DFT results

Task: estimate the PBEsol result for Ga2 In1 P3 [#119] (-2.4% [100] uniaxial strain).
Answer: electron effective mass 0.10 m_e